r2SCAN+rVV10 gives Y on W's site in free-standing monolayer 2H-WS2 (remark: a further charge may be stable) a charge state with the lowest formation energy at midgap EF of -1 e.

ωB97X-D3(BJ) gives gaseous RuH(CO)4⁻ (singlet, anion of: tetracarbonylhydridoruthenium) a net atomic charge of ruthenium in the Hirshfeld scheme of 0.07 e, a net atomic charge of hydrogen in the Hirshfeld scheme of -0.12 e, a lowest CO ligand charge (Hirshfeld) of -0.25 e and a most positive Hirshfeld fragment charge of any coordinated CO of -0.20 e.

scalar-relativistic LDA predicts that a pair of neutral Ca and Ti atoms in vacuum (lowest electronic state found, relative to the separate atoms) (remark: not checked against measurements) has an interatomic potential at 0.2 Å of 8447.1 eV, an interatomic potential at 0.25 Å of 5348.8 eV, an interatomic potential at 0.3 Å of 3511.6 eV, an interatomic potential at 0.35 Å of 2392.5 eV, an interatomic potential at 0.4 Å of 1673.3 eV and an interatomic potential at 0.45 Å of 1204.8 eV.

rev-vdW-DF2 predicts that the reaction Si2H6* → 2 SiH3* on Si/Ti-terminated C54-TiSi2(131) (axes a < b < c) has a Si···Si distance in the TS, breaking bond of 3.14 angstrom, an imaginary frequency of the transition state (magnitude, rigid slab) of 158 1/cm, a Bader charge on the adsorbate in the transition state (net) of -0.96 e and a zero-point energy correction to the forward activation energy of -0.06 eV.

DFT-PBEsol gives Cu (Fm-3m, cubic) (in uniaxial strain normal to (110), lateral lattice held) (remark: not checked against measurements; in r2SCAN an instability sets in before the peak) a theoretical strength σth without Poisson contraction (uniaxial strain, first Cauchy stress peak) of 23.6 GPa and a nominal tensile strain at the stress maximum of 42 %.

DFT (r2SCAN) gives a complex of C substituting for N and Li substituting for Al in wurtzite AlN (P6_3mc, hexagonal) (in its lowest form at each charge) (remark: not checked against measurements) a ΔV_rel (q = -1, EF = EV) of 6.3 Å3, a relaxation volume ΔV_rel of the -1 charge state, Fermi energy at the conduction band edge of -0.5 Å3, a dΔE_f/dε for (001) in-plane biaxial strain (positive in tension), q = -1, εF = 0 at the VBM of -341 meV/% and a first derivative of the defect formation energy with respect to tensile strain, [100] uniaxial stress, q = -1, Fermi level pinned at the top of the valence band of -121 meV/%.

hybrid DFT (HSE06) predicts that Pd diffusing interstitially in beta-CSi (path: the lowest for long-range travel, charge 0) (remark: not checked against measurements) has an activation barrier for hopping of 1.92 eV.

r2SCAN+rVV10//rev-vdW-DF2 gives Al(CH3)I* → Al(CH3)* + I* on Al/Sc-terminated Al3Sc(111) (remark: this method puts whole depositions too far uphill) a ΔE of reaction with adsorbates at infinite separation of -0.20 eV.

ωB97M-V//ωB97X-D3(BJ) gives the gas-phase ion-pair formation e⁻ + SiMe2(NMe2) → SiMe2⁺ + NMe2⁻ + e⁻ (remark: not checked against measurements) a 0 K thermochemical limit for the reaction of 10.05 eV.

r2SCAN+rVV10 with spin–orbit coupling predicts that Ti on B's site in free-standing monolayer h-BN (remark: the electrons may not be bound; the conduction band edge is a weakly bound state; such values missed their lab check) has an Ec − ε(1−/0) of 0.63 eV.

ωB97M-V/SMD//B3LYP-D4 predicts that the aqueous cleavage of the Sn-O bond of Sn(CH3)(OH)2-OSn(OH)2CH3 (a cluster model of a tin-oxo resist) by H2PO4⁻ (3 further explicit waters, etchant at 1 mol/L, a path on which the metal first binds the new group) (remark: this method missed its lab check; the metal has fewer neighbors than in many solids, so may react far more easily than its film; the metal may hold too few waters; ωB97M-V's barriers on metals are below measured ones; forms with a further bridge, which can be much lower, were left out) has a Gibbs free energy of activation ΔG‡ at 25 °C for the greatest climb from the reactants or any previously reached minimum of 38.7 kJ mol⁻¹ and a lg(k/s⁻¹) per bond from Eyring theory at 25 °C and c(etchant) = 1 mol/L of 6.0.

LAK + Landauer transport gives H at the Σ11 (113)[1-10] STGB in fcc Rh (interstitial, 1.19 solute atoms per nm²) (remark: the same calculation in r2SCAN missed its lab check on pure metals' clean boundaries; may not be converged) a change in specific resistance relative to the clean grain boundary of 0.005 fΩ m², a RA product of 0.191 fΩ m², a mean probability of electron backscattering at the interface of 31.2 % and a ballistic Landauer conductance per unit area of 1.637 ×10¹⁵ S/m².

r2SCAN+rVV10 gives the reaction Mo(PhEt)2 → C16H19Mo* + H* (by C-H scission; Mo(PhEt)2 = bis(ethylbenzene)molybdenum) on bare tungsten(110) (1.13 nm² cell) (remark: not checked against measurements; a structure isn't fully relaxed) a reaction energy to the adsorbed products, relative to the separated reactants of -4.89 eV.

binary-encounter-Bethe (BEB) theory on Hartree-Fock orbitals with an ωB97M-V threshold predicts that gaseous Se(SiMe3)Cl (name: chloro(trimethylsilyl)selenium) (remark: not checked against measurements) has a total electron impact ionisation cross-section at 70 eV of 18.9 Å², a total electron impact ionisation cross-section at 100 eV of 18.0 Å², a total electron impact ionisation cross-section at 200 eV of 13.8 Å², a total electron impact ionisation cross-section at 500 eV of 7.87 Å² and a total electron impact ionisation cross-section at 1000 eV of 4.71 Å².

PBE0-D3(BJ)//ωB97X-D3(BJ) gives the gas-phase dissociative ionization e⁻ + Zr(vinyl)Cl3 → Zr(vinyl)Cl2 + Cl⁺ + 2 e⁻ (remark: not checked against measurements) a 0 K thermochemical limit for the reaction of 17.84 eV.

r2SCAN+rVV10 gives polar orthorhombic (Pca21) ZrO2 with Mg on 3.12% of the cation sites and compensating vacancies on 1.56% of the O sites ((001) film at 0% biaxial strain, one quasi-random Zr31MgO63 cell, uniform polarization reversal through the tetragonal structure) (remark: this method missed its lab check; real films switch at far lower fields) an ideal coercive field from the steepest point of the switching energy profile, forward of 8.7 MV/cm and an intrinsic coercive field from the maximum slope of the switching path, backward of 7.0 MV/cm.

hybrid DFT (HSE06) gives the oxygen vacancy complexed with nitrogen in the vicinity of the interface of amorphous Al2O3 with bixbyite-type In2O3(001) (0.1 Å into the amorphous Al2O3 from interface 1) (remark: one site in one model; includes a wider rearrangement of the stack; this method missed its lab check) a +2/-1 transition level above the VBM of bixbyite In2O3 of 2.31 eV.

scalar-relativistic r2SCAN gives a pair of neutral O and Ne atoms in vacuum (lowest electronic state found, spin-unrestricted) a number of unpaired electrons (nα − nβ) at r = 0.7 Å of 0.00, a number of unpaired electrons (nα − nβ) at r = 0.8 Å of 0.00, a number of unpaired electrons (nα − nβ) at r = 0.9 Å of 0.00, a number of unpaired electrons (nα − nβ) at r = 1 Å of 0.00, a number of unpaired electrons (nα − nβ) at r = 1.1 Å of 0.00 and a number of unpaired electrons (nα − nβ) at r = 1.2 Å of 0.00.

HSE06 on r2SCAN geometries predicts that an O atom (bonded to 2 In and 1 Ga; 3.63 Å from the defect) at an O vacancy (charge 0; the missing O was bonded to 3 In; nearest metals In at 1.5 Å, In at 2.1 Å, In at 2.5 Å, Zn at 2.8 Å and Zn at 3.3 Å) in a-InGaZnO (In:Ga:Zn = 4:2:3) (remark: such values missed their lab check; a learned potential made the glass) has a ¹⁷O QCC (C_Q) of 5.26 MHz.

rev-vdW-DF2 gives the reaction C2H2* → CHC* + H* on Hf/N-terminated HfN(100) (remark: this method missed its lab check; the program warned about an electronic state) an activation barrier relative to the adsorbed reactant of 0.92 eV.

HSE06 on r2SCAN geometries predicts that an In atom (neighbours O at 2.12, 2.12, 2.13, 2.19 and 2.27 Å; nearest metal In at 3.10 Å; 4.94 Å from the defect) at an O vacancy (charge +1; the missing O was bonded to 2 In, 1 Ga and 1 Zn; nearest metals Ga at 1.9 Å, In at 2.4 Å, In at 2.5 Å, Zn at 2.5 Å and In at 3.6 Å) in a-InGaZnO (In:Ga:Zn = 3:1:1) (remark: not checked against measurements; a learned potential made the glass; it may ionize in a larger cell; this method's Ga and In couplings were 30 to 70% too small in two measured radicals; the isotropic part lacks core polarization; this form is never the stable one in HSE06) has a ¹¹⁵In isotropic hyperfine coupling constant of 262 MHz, a smallest-magnitude eigenvalue of the In-115 hyperfine matrix of 259 MHz, a middle eigenvalue of the In-115 hyperfine matrix (ordered by magnitude) of 259 MHz and an A_max(¹¹⁵In) (hyperfine principal value of largest magnitude) of 267 MHz.

DD-PBE0 on HSE06 geometries predicts that Fe substituting for Si in alpha-quartz O2Si (charge 0, spin 2, about C2 symmetry, nucleus: O with 2 Si at 1.61 to 1.62 Å, 3.51 Å from the atom with the most spin, mean of 2 alike) has a ¹⁷O isotropic hyperfine coupling constant of -0.31 MHz, a ¹⁷O anisotropic hfi parameter (A∥ − a)/2 of -0.27 MHz, a ¹⁷O quadrupolar coupling constant CQ of -5.59 MHz and a spin-up minus spin-down electron count in the atom's Voronoi cell of 0.001 electrons.

ωB97X-D3(BJ) gives gaseous AsH(OH)⁻ (singlet, anion of: hydrido(hydroxo)arsenic) a centre-to-ligand As–H distance of 1.545 angstrom, a distance between the arsenic and oxygen atoms of 1.893 angstrom and a H–As–O angle of 96 °.

DFT (r2SCAN) predicts that an O atom (bonded to 1 Ga and 2 Zn; 3.41 Å from the defect) at interstitial H (charge -1; as H on metal; nearest metals Zn at 1.6 Å, Zn at 1.6 Å, In at 2.7 Å, Zn at 3.1 Å and Zn at 3.2 Å) in a-InGaZnO (In:Ga:Zn = 1:3:6) (remark: not checked against measurements; a learned potential made the glass; usually not the lowest form at this charge; includes a lasting rearrangement of the glass; without the cell's charged background, about 0.2 eV higher per unit of positive charge; with the core hole its sign may differ) has an O 1s binding energy shift in the initial-state approximation, relative to the O mean in the pristine film of -0.32 eV and an initial-state O 1s core-level binding energy shift relative to the same atom in the defect-free structure of -0.07 eV.

RPBE ΔSCF on r2SCAN+rVV10 geometries gives a surface Ru atom (bonded to H, 6 Al and 4 Ru, and to B of the adsorbate; 0.1 Å above the adsorbate-free surface's top heavy atom; one of 2 alike) beside intact adsorbed BH3 on pristine RuAl (110) facet (coverage 1.00 per nm²) (remark: its lab check passed, but had no case like this; partly dissociated, with a bond stretched by over 18%) a ruthenium 3d5/2 core-electron binding energy shift (ΔCEBE) from the same level in the substrate of 0.36 eV.

transition-state theory on r2SCAN+rVV10 predicts that a single adsorbed Al atom on Al(111) surface-alloyed with Si to 25% of the top layer (remark: not checked against measurements; the added element's arrangement is assumed) has a site-to-site jump frequency per path along the easiest direction at 25 °C of 2.7e+07 s⁻¹, a site-to-site jump frequency per path along the easiest direction at 100 °C of 2.9e+08 s⁻¹, a site-to-site jump frequency per path along the easiest direction at 250 °C of 4.2e+09 s⁻¹ and a site-to-site jump frequency per path along the easiest direction at 400 °C of 1.9e+10 s⁻¹.

CCSD(T) with measured sublimation enthalpies and rev-vdW-DF2's formation energy of the solid gives the reaction Ir(EtCp)(cod)(g) + 1/2 Si2Cl6(g) + 4 H2(g) → IrSi(s) + cyclo[C(CHCH3)CHCHCHCH](g) + 2 C2H4(g) + C2H2(g) + 2 CH4(g) + 3 HCl(g) (cod: 1,5-cyclooctadiene) a ΔrH(298 K) of 3.09 eV.

CCSD(T)//ωB97X-D3(BJ) gives the gas-phase insertion reaction of SiF2 with MoCl4 giving Mo(SiClF2)Cl3 (remark: the same calculation in ωB97M-V missed its lab check on transition metals' reaction enthalpies) an enthalpy of reaction at 298 K of -155.4 kJ mol⁻¹.

ωB97M-V/SMD//B3LYP-D4 predicts that the cleavage by aqueous OH⁻ of the Si–N bond in the hydrogen-rich nitride or polysilazane cluster model SiH(NH2)2-NHSiH3 (3 further explicit waters, etchant at 1 mol/L, associative path) (remark: this method missed its lab check) has an electronic complexation energy (reactant complex minus separated reactants) of -35.5 kJ mol⁻¹, an electronic energy of the first saddle point (Si–O bond formation) measured from the separated reactants of -10.7 kJ mol⁻¹, an electronic energy change from the separated reactants to the first intermediate (adduct) of -63.2 kJ mol⁻¹, an electronic energy of the second saddle point (H transfer) relative to the separated-reactant asymptote of -20.3 kJ mol⁻¹, a ΔE_elec of INT2 (adduct) vs. separated reactants of -34.8 kJ mol⁻¹ and a ΔE(TS3, Si–N cleavage) relative to isolated reactants of -25.9 kJ mol⁻¹.

DFT (r2SCAN) predicts that a complex of B substituting for Si and antisite Si on the N sublattice in beta-N4Si3 (charge +1, C1 symmetry, atom: the defect's B, with 3 N and 1 Si as neighbours) has an on-site IFC along the stiffest principal axis (rest of the lattice fixed) of 30.5 eV/Å², an on-site force constant along the intermediate principal axis (all other atoms fixed) of 27.2 eV/Å² and an on-site force constant along the softest direction (all other atoms fixed) of 12.5 eV/Å².

DFT (r2SCAN) predicts that Sc-doped tetragonal (P42/nmc) ZrO2 with Sc on 6.25% of cation sites and compensating vacancies on 1.56% of O sites (clamped to the polar phase's (001) plane at -1% biaxial strain, in its own lowest orientation, one quasi-random Zr30Sc2O63 cell) (remark: not checked against measurements) has a theoretical Eg (counting any defect levels) of 4.45 eV.

r2SCAN+rVV10//rev-vdW-DF2 predicts that the reaction MoO2Br2* → MoO2Br* + Br* on Mo(110) precovered with 5.3 H per nm² (1.12 nm² cell) (remark: the same calculation in rev-vdW-DF2 missed its lab check on clean surfaces' barriers) has an energy of the activated complex relative to the reactant in the gas phase of -5.48 eV and a transition-state destabilization relative to the clean surface, both energies referenced to the gas (positive = less stable) of 0.27 eV.